Relaxed structures from a DFT study of Cd on Ga's site at the Ga core of the 30° Shockley partial in GaAs (F-43m)

They can include metastable forms and reference structures, such as a clean host or a free molecule. Learned potentials proposed many of the starting structures, and made any amorphous part.

The defect in the dipole's cell (As288CdGa287, charge -1), relaxed in r2SCAN:
576
Lattice="21.4436 -19.6645 0.9696 20.3312 19.6645 -0.8532 0 0 16.0337" pbc="T T T"
As 12.493 9.397 -0.362
Ga 28.727 10.244 -0.277
As 17.192 6.127 -0.187
Ga 26.456 6.953 -0.197
As 19.489 9.395 -0.165
As 26.429 9.4 -0.203
Ga 14.827 10.204 -0.237
Ga 21.805 10.214 -0.155
As 14.852 12.666 -0.213
As 21.914 2.853 -0.066
Ga 17.247 3.672 -0.121
Ga 24.213 3.676 -0.088
As 24.153 6.128 -0.144
Ga 19.509 6.941 -0.15
As 21.812 12.668 -0.123
Ga 17.182 13.483 -0.136
Ga 24.125 13.492 -0.145
As 17.242 15.942 -0.053
As 24.158 15.944 -0.072
Ga 15.154 0.39 0.039
Ga 19.577 16.775 -0.021
As 12.892 -0.438 0.065
Ga 22.037 0.402 0.056
Ga 12.952 -2.891 0.263
Ga 26.859 -2.868 0.251
As 29.295 -6.945 0.407
As 31.655 -3.589 0.414
Ga 10.73 -6.248 0.469
Ga 31.622 -6.077 0.501
As 10.717 -3.844 0.471
As 8.399 -6.992 0.606
Ga 6.132 -2.87 0.738
Ga 34.055 -2.901 0.81
As 6.215 -0.409 0.929
Ga 3.959 0.419 0.972
As 34.451 -0.499 1.108
As 41.198 -0.425 1.105
Ga 38.919 0.413 1.154
As 4.227 2.874 1.206
Ga 6.596 3.662 1.286
As 6.642 6.129 1.375
Cd 32.237 0.608 1.532
Ga 34.53 3.816 1.46
As 34.56 6.24 1.517
Ga 8.987 6.914 1.549
Ga 11.325 10.237 1.617
As 11.416 2.791 1.674
As 32.231 3.137 1.66
As 13.686 6.118 1.717
Ga 29.911 7.007 1.684
As 29.896 9.442 1.704
Ga 13.728 3.654 1.788
Ga 27.663 3.698 1.844
As 27.622 6.148 1.802
Ga 16.01 6.935 1.802
As 15.999 9.394 1.781
As 22.962 9.393 1.845
Ga 18.323 10.209 1.836
Ga 25.27 10.213 1.81
As 25.268 12.659 1.841
As 9.515 -0.612 1.947
As 18.433 2.854 1.905
As 25.379 2.857 1.924
Ga 20.738 3.672 1.922
As 20.679 6.124 1.863
Ga 22.988 6.942 1.858
As 18.34 12.667 1.868
Ga 20.662 13.488 1.891
Ga 11.703 0.357 2.048
Ga 25.528 0.405 2.04
As 20.711 15.943 1.971
Ga 23.032 16.779 1.957
As 30.023 -0.463 2.087
As 16.29 -0.419 2.078
As 23.229 -0.418 2.066
Ga 18.576 0.404 2.053
As 18.732 -16.788 2.191
Ga 21.049 -15.959 2.169
As 21.11 -13.503 2.246
As 21.048 -3.682 2.191
Ga 16.401 -2.87 2.201
Ga 23.358 -2.87 2.199
Ga 23.432 -12.69 2.262
Ga 16.53 -12.635 2.296
As 16.518 -10.195 2.325
As 23.449 -10.233 2.289
Ga 18.826 -9.391 2.284
Ga 25.774 -9.428 2.338
As 25.759 -6.972 2.311
As 18.798 -6.943 2.268
Ga 14.158 -6.147 2.333
Ga 21.107 -6.133 2.256
As 14.111 -3.7 2.272
As 28.038 -3.714 2.296
Ga 30.353 -2.869 2.343
Ga 28.081 -6.166 2.384
As 30.448 -10.27 2.483
Ga 11.883 -9.433 2.452
As 11.87 -7.002 2.474
As 32.787 -6.949 2.541
Ga 9.555 -2.962 2.459
Ga 7.24 -6.183 2.628
As 7.254 -3.75 2.694
Ga 35.132 -6.181 2.758
As 35.185 -3.723 2.84
Ga 37.534 -2.895 2.93
Ga 7.535 0.382 2.927
As 2.824 -0.422 2.967
Ga 0.55 0.418 3.023
As 37.752 -0.432 3.149
Ga 35.487 0.435 3.149
As 7.79 2.828 3.296
As 35.619 2.894 3.424
Ga 33.388 7.003 3.546
Ga 10.167 3.581 3.602
As 10.163 6.069 3.587
As 12.494 9.398 3.649
Ga 31.047 3.834 3.662
As 31.06 6.254 3.697
Ga 12.49 6.92 3.695
Ga 28.736 10.241 3.725
As 14.932 2.844 3.833
As 17.191 6.123 3.822
Ga 26.457 6.959 3.81
As 19.49 9.393 3.842
As 26.433 9.406 3.804
Ga 14.826 10.206 3.775
As 14.849 12.67 3.804
As 21.913 2.853 3.939
As 28.812 2.891 3.863
Ga 17.246 3.667 3.889
Ga 24.21 3.677 3.918
As 24.156 6.129 3.861
Ga 19.508 6.938 3.859
Ga 21.806 10.213 3.853
As 21.817 12.667 3.884
Ga 17.181 13.484 3.874
Ga 24.132 13.493 3.862
As 24.174 15.946 3.934
Ga 22.05 0.402 4.05
Ga 28.906 0.442 4.025
As 17.236 15.942 3.959
Ga 19.569 16.775 3.989
As 12.809 -0.442 4.11
As 19.76 -0.418 4.061
As 26.643 -0.424 4.099
Ga 15.097 0.394 4.06
As 22.187 -16.785 4.166
Ga 17.599 -15.952 4.213
Ga 24.524 -15.962 4.185
As 17.574 -3.688 4.207
As 24.534 -3.692 4.229
Ga 19.872 -2.869 4.182
As 17.647 -13.495 4.287
As 24.588 -13.504 4.268
Ga 19.962 -12.68 4.259
Ga 26.925 -12.702 4.338
As 19.972 -10.224 4.287
Ga 15.351 -9.401 4.341
Ga 22.289 -9.412 4.29
As 15.327 -6.956 4.329
As 22.269 -6.956 4.271
Ga 17.63 -6.137 4.272
Ga 24.588 -6.149 4.3
Ga 12.944 -2.89 4.275
Ga 26.853 -2.877 4.265
As 13.049 -10.231 4.432
As 26.949 -10.237 4.356
As 29.287 -6.955 4.416
As 31.624 -3.623 4.421
Ga 29.283 -9.43 4.464
Ga 10.7 -6.167 4.48
Ga 31.618 -6.109 4.514
As 10.665 -3.725 4.486
As 8.395 -6.987 4.611
Ga 6.162 -2.894 4.74
Ga 33.986 -2.888 4.824
As 6.312 -0.433 4.894
Ga 4.032 0.412 4.96
As 34.26 -0.418 5.142
As 41.152 -0.424 5.122
Ga 38.87 0.42 5.181
As 4.243 2.871 5.21
Ga 6.605 3.667 5.288
As 6.646 6.132 5.379
Ga 34.54 3.767 5.471
As 34.535 6.2 5.533
Ga 32.184 0.669 5.605
Ga 8.991 6.913 5.559
Ga 11.327 10.236 5.628
As 11.397 2.793 5.681
As 32.212 3.05 5.673
As 13.682 6.11 5.727
Ga 29.897 7.024 5.715
As 29.891 9.454 5.719
Ga 13.722 3.643 5.801
As 27.612 6.154 5.813
Ga 16.008 6.93 5.81
As 16 9.389 5.788
Ga 18.324 10.206 5.843
Ga 25.27 10.21 5.82
As 18.437 2.853 5.913
As 25.364 2.858 5.934
Ga 20.742 3.67 5.931
Ga 27.646 3.707 5.862
As 20.681 6.123 5.87
Ga 22.989 6.94 5.865
As 22.962 9.391 5.853
As 18.344 12.663 5.872
As 25.266 12.655 5.852
Ga 20.665 13.487 5.896
Ga 18.59 0.403 6.046
As 20.718 15.942 5.971
Ga 23.039 16.781 5.958
As 16.306 -0.422 6.061
As 23.187 -0.426 6.083
As 30.11 -0.416 6.072
Ga 11.595 0.36 6.087
Ga 25.466 0.406 6.07
As 18.72 -16.784 6.207
Ga 21.043 -15.956 6.181
As 21.039 -3.689 6.202
Ga 16.404 -2.872 6.202
Ga 23.346 -2.876 6.21
As 21.107 -13.501 6.257
Ga 16.512 -12.66 6.307
Ga 23.432 -12.684 6.272
As 16.506 -10.214 6.337
As 23.452 -10.227 6.298
Ga 18.816 -9.403 6.295
Ga 25.779 -9.42 6.348
As 18.789 -6.953 6.28
As 25.77 -6.958 6.321
Ga 14.161 -6.15 6.337
Ga 21.099 -6.141 6.267
As 14.115 -3.703 6.274
As 28.059 -3.679 6.312
Ga 11.882 -9.434 6.446
As 11.871 -7.004 6.449
Ga 28.097 -6.145 6.396
Ga 30.396 -2.871 6.376
As 30.45 -10.271 6.494
As 32.786 -6.949 6.556
Ga 7.239 -6.19 6.64
Ga 9.54 -2.971 6.553
As 7.242 -3.758 6.721
Ga 35.123 -6.152 6.763
As 35.159 -3.681 6.851
Ga 37.518 -2.885 6.934
As 2.847 -0.419 6.942
As 9.577 -0.605 7.009
Ga 0.57 0.417 7
Ga 7.402 0.396 6.956
As 37.662 -0.418 7.154
Ga 35.373 0.458 7.27
As 7.768 2.832 7.305
As 35.599 2.907 7.469
Ga 10.158 3.572 7.619
As 10.159 6.063 7.599
Ga 33.377 6.999 7.566
Ga 31.042 3.78 7.735
As 31.061 6.215 7.692
Ga 12.488 6.918 7.704
As 12.494 9.396 7.657
Ga 28.725 10.246 7.736
As 14.941 2.841 7.841
As 17.195 6.123 7.829
Ga 26.451 6.954 7.828
As 26.428 9.4 7.816
Ga 14.826 10.209 7.776
As 14.851 12.675 7.797
As 28.791 2.892 7.871
Ga 17.249 3.669 7.895
Ga 24.209 3.677 7.936
As 24.15 6.128 7.874
Ga 19.511 6.939 7.867
As 19.491 9.393 7.85
Ga 21.806 10.212 7.861
As 21.814 12.666 7.892
Ga 17.185 13.485 7.874
Ga 24.127 13.491 7.87
As 24.161 15.942 7.942
Ga 28.914 0.452 8.039
As 21.911 2.852 7.952
As 17.243 15.943 7.95
Ga 19.577 16.776 7.986
As 12.896 -0.438 8.082
As 19.737 -0.419 8.079
As 26.648 -0.422 8.075
Ga 15.157 0.39 8.056
Ga 22.029 0.4 8.073
As 22.194 -16.786 8.168
Ga 17.588 -15.952 8.23
Ga 24.53 -15.962 8.187
As 17.565 -3.688 8.218
As 24.531 -3.692 8.236
Ga 19.865 -2.87 8.193
As 17.64 -13.497 8.3
As 24.591 -13.504 8.272
Ga 19.956 -12.681 8.269
Ga 26.929 -12.704 8.346
As 19.97 -10.226 8.296
Ga 22.287 -9.413 8.299
As 15.318 -6.959 8.339
As 22.269 -6.958 8.279
Ga 17.622 -6.138 8.282
Ga 24.588 -6.148 8.309
Ga 12.953 -2.891 8.28
Ga 26.847 -2.872 8.279
As 13.037 -10.226 8.441
As 26.952 -10.237 8.365
Ga 15.343 -9.405 8.351
As 29.29 -6.948 8.428
Ga 29.285 -9.425 8.471
Ga 10.73 -6.249 8.486
Ga 31.62 -6.095 8.526
As 10.717 -3.845 8.488
As 31.642 -3.609 8.451
As 8.398 -6.991 8.621
Ga 6.134 -2.87 8.752
Ga 34.001 -2.811 8.862
As 6.22 -0.409 8.941
Ga 3.967 0.421 8.981
As 41.18 -0.422 9.1
Ga 38.896 0.416 9.146
As 34.134 -0.358 9.244
As 4.231 2.875 9.221
Ga 6.599 3.663 9.302
As 6.644 6.13 9.392
Ga 34.486 3.761 9.517
As 34.529 6.197 9.549
Ga 8.989 6.917 9.567
Ga 11.329 10.24 9.636
As 11.417 2.791 9.691
As 32.186 3.006 9.708
As 13.687 6.117 9.734
Ga 29.898 7.021 9.708
As 29.891 9.452 9.718
Ga 13.729 3.653 9.805
As 27.616 6.146 9.824
Ga 16.012 6.934 9.815
As 16.002 9.393 9.79
Ga 18.325 10.209 9.85
Ga 25.269 10.214 9.829
As 18.433 2.853 9.924
As 25.374 2.858 9.947
Ga 20.739 3.671 9.943
Ga 27.663 3.694 9.904
As 20.678 6.124 9.881
Ga 22.987 6.942 9.878
As 22.961 9.393 9.863
As 18.342 12.666 9.879
As 25.267 12.66 9.859
Ga 20.664 13.488 9.904
As 9.515 -0.611 9.962
As 30.032 -0.411 10.037
As 20.714 15.943 9.979
Ga 23.034 16.779 9.968
As 16.29 -0.42 10.096
As 23.208 -0.422 10.086
Ga 11.705 0.357 10.064
Ga 18.576 0.403 10.072
Ga 25.497 0.406 10.072
As 18.726 -16.788 10.209
Ga 21.046 -15.958 10.183
As 21.041 -3.688 10.209
Ga 16.401 -2.87 10.218
Ga 23.35 -2.874 10.22
As 21.108 -13.503 10.262
Ga 16.504 -12.661 10.321
Ga 23.433 -12.687 10.278
As 16.505 -10.215 10.344
As 23.451 -10.23 10.306
Ga 18.815 -9.403 10.303
As 18.791 -6.953 10.286
As 25.766 -6.962 10.33
Ga 21.101 -6.14 10.275
As 14.111 -3.7 10.289
As 28.045 -3.687 10.321
Ga 25.777 -9.421 10.355
Ga 14.158 -6.148 10.351
Ga 28.09 -6.146 10.405
Ga 30.362 -2.833 10.369
Ga 32.161 0.664 10.407
As 30.45 -10.267 10.501
Ga 11.881 -9.433 10.471
As 11.869 -7.002 10.491
Ga 9.555 -2.962 10.475
As 32.793 -6.945 10.561
Ga 7.238 -6.18 10.643
As 7.252 -3.748 10.71
Ga 35.135 -6.158 10.761
As 35.192 -3.696 10.839
Ga 37.55 -2.891 10.936
Ga 7.534 0.382 10.944
As 2.83 -0.421 10.969
Ga 0.559 0.42 11.014
As 37.78 -0.436 11.138
Ga 35.503 0.376 11.209
As 7.789 2.828 11.313
As 35.619 2.859 11.458
Ga 10.166 3.581 11.618
As 10.164 6.069 11.603
Ga 33.38 7.006 11.574
Ga 31.081 3.862 11.729
As 31.05 6.275 11.704
Ga 12.491 6.92 11.711
As 12.496 9.398 11.666
Ga 28.731 10.251 11.74
As 17.19 6.124 11.839
Ga 26.457 6.959 11.834
As 26.431 9.406 11.823
Ga 14.829 10.204 11.782
As 14.856 12.665 11.8
As 14.932 2.844 11.851
As 28.843 2.869 11.886
Ga 17.246 3.668 11.906
Ga 24.212 3.677 11.944
As 24.155 6.129 11.881
Ga 19.508 6.94 11.876
As 19.489 9.395 11.859
Ga 21.805 10.215 11.87
As 21.815 12.67 11.901
Ga 17.185 13.481 11.886
Ga 24.13 13.495 11.879
As 21.914 2.854 11.96
As 17.247 15.937 11.966
As 24.17 15.948 11.95
Ga 19.577 16.773 11.998
As 12.807 -0.441 12.127
As 19.758 -0.418 12.082
As 26.634 -0.421 12.107
Ga 15.096 0.394 12.078
Ga 22.047 0.403 12.076
Ga 28.916 0.392 12.066
As 22.19 -16.783 12.177
Ga 17.583 -15.957 12.231
Ga 24.526 -15.959 12.198
As 17.573 -3.688 12.225
As 24.532 -3.694 12.247
Ga 19.871 -2.869 12.201
As 17.645 -13.5 12.305
As 24.591 -13.501 12.283
Ga 19.958 -12.681 12.275
As 19.97 -10.226 12.303
Ga 22.287 -9.412 12.306
As 15.327 -6.956 12.345
As 22.269 -6.957 12.288
Ga 17.629 -6.137 12.289
Ga 24.587 -6.148 12.318
Ga 12.943 -2.888 12.292
Ga 26.846 -2.868 12.291
Ga 26.928 -12.697 12.354
As 26.954 -10.231 12.372
Ga 15.351 -9.4 12.359
As 29.299 -6.94 12.433
As 31.658 -3.587 12.435
As 13.05 -10.228 12.45
Ga 29.288 -9.419 12.479
Ga 10.699 -6.162 12.496
Ga 31.628 -6.076 12.526
As 10.663 -3.721 12.503
As 8.392 -6.979 12.627
Ga 6.159 -2.893 12.758
Ga 34.045 -2.852 12.847
As 6.308 -0.432 12.911
Ga 32.261 0.662 12.906
Ga 4.025 0.412 12.974
As 41.195 -0.427 13.117
As 34.394 -0.432 13.238
Ga 38.928 0.42 13.161
As 4.241 2.871 13.225
Ga 6.603 3.667 13.303
As 6.646 6.132 13.395
Ga 34.519 3.763 13.486
As 34.543 6.2 13.549
Ga 8.991 6.914 13.574
Ga 11.326 10.243 13.642
As 11.395 2.793 13.698
As 32.234 2.993 13.673
As 13.681 6.11 13.744
Ga 29.891 7.045 13.721
As 29.888 9.47 13.731
Ga 13.72 3.643 13.818
As 27.618 6.145 13.829
Ga 16.007 6.932 13.826
As 15.998 9.392 13.802
Ga 25.27 10.213 13.837
As 18.436 2.856 13.931
Ga 20.741 3.672 13.95
Ga 27.673 3.689 13.874
As 20.68 6.125 13.888
Ga 22.989 6.942 13.884
As 22.961 9.393 13.871
Ga 18.323 10.208 13.86
As 18.341 12.665 13.891
As 25.264 12.658 13.87
Ga 20.663 13.489 13.914
As 30.259 -0.343 14.037
As 25.379 2.859 13.953
As 20.714 15.944 13.99
Ga 23.035 16.782 13.977
As 16.306 -0.42 14.079
As 23.199 -0.422 14.103
Ga 11.589 0.359 14.104
Ga 18.589 0.405 14.066
Ga 25.484 0.406 14.09
As 18.729 -16.782 14.214
Ga 21.047 -15.954 14.192
As 21.041 -3.687 14.219
Ga 16.405 -2.87 14.219
Ga 23.348 -2.874 14.228
As 21.113 -13.498 14.27
Ga 16.513 -12.656 14.324
Ga 23.435 -12.68 14.287
As 23.457 -10.223 14.314
Ga 18.818 -9.4 14.312
As 18.791 -6.95 14.296
As 25.779 -6.951 14.336
Ga 21.101 -6.139 14.284
As 14.115 -3.701 14.291
As 28.081 -3.662 14.321
As 16.509 -10.21 14.353
Ga 25.784 -9.413 14.364
Ga 14.162 -6.146 14.353
Ga 28.106 -6.127 14.409
Ga 30.407 -2.786 14.361
As 30.451 -10.269 14.508
Ga 11.881 -9.427 14.46
As 11.871 -6.998 14.464
As 32.789 -6.942 14.567
Ga 9.538 -2.968 14.571
Ga 7.238 -6.189 14.66
As 7.239 -3.757 14.74
Ga 35.139 -6.183 14.768
As 35.203 -3.732 14.841
Ga 37.547 -2.889 14.948
As 9.572 -0.603 15.033
As 2.846 -0.418 14.963
Ga 0.569 0.418 15.022
Ga 7.396 0.396 14.974
As 37.808 -0.432 15.148
Ga 35.556 0.438 15.219
As 7.764 2.831 15.322
As 35.624 2.899 15.466
Ga 10.156 3.571 15.635
As 10.158 6.063 15.615
Ga 33.382 7.013 15.569
Ga 31.08 3.806 15.694
As 31.064 6.237 15.683
Ga 12.486 6.918 15.719
As 14.94 2.841 15.858
As 28.832 2.883 15.884
Ga 28.999 0.427 16.025
As 19.743 -0.416 16.096
As 26.7 -0.415 16.081
As 22.192 -16.784 16.184
Ga 24.529 -15.962 16.204
Ga 17.596 -15.947 16.241
As 17.567 -3.684 16.235
As 24.541 -3.688 16.249
Ga 19.868 -2.867 16.21
As 17.653 -13.492 16.312
As 24.591 -13.504 16.289
Ga 19.965 -12.677 16.283
As 19.976 -10.222 16.311
Ga 22.292 -9.409 16.314
As 22.274 -6.954 16.294
Ga 17.625 -6.133 16.298
Ga 24.592 -6.144 16.322
Ga 26.929 -12.703 16.362
As 26.953 -10.236 16.38
Ga 15.347 -9.397 16.365
As 15.321 -6.952 16.354
As 13.041 -10.214 16.454
Ga 29.287 -9.422 16.485
